Crystal  Symmetry  System  Method  Result
La₂Ni₃Ga₂  No. 11  -  r²SCAN+SOC  density of states within about 0.4 eV of the Fermi level 0.654 states/eV per atom
SnGe₂Si₃C₂  No. 6  -  DFT-PBEsol  density of states within about 0.4 eV of the Fermi level 0.284 states/eV per atom
tetragonal YC2  I4/mmm  B substituting for C, 1 in 16  OFR2  density of states within about 0.4 eV of the Fermi level 0.258 states/eV per atom
Mg₂NiS₃O  No. 38  -  BEEF-vdW  density of states within about 0.4 eV of the Fermi level 0.316 states/eV per atom; energy of mixing from Mg2NiO4 and Mg2NiS4 in the Cmmm structure 84.12 meV/atom
Sn₄AsSeS₂  No. 10  neutral S vacancy (site 1 of 2), calculated in a cell of 32 atoms  DFT-PBEsol  density of states within about 0.4 eV of the Fermi level 0.344 states/eV per atom
Ta₈RuAlC₆  No. 187  Sc on the Ta site (site 2 of 4), 12.5% Sc doping  DFT (LDA)  density of states within about 0.4 eV of the Fermi level 0.373 states/eV per atom
Nb3S4  P63/m  Li substituting for Nb, 1 in 12  OFR2  density of states within about 0.4 eV of the Fermi level 0.403 states/eV per atom
BaCoGa₄  No. 51  -  DFT-HSE06  density of states within about 0.4 eV of the Fermi level 0.351 states/eV per atom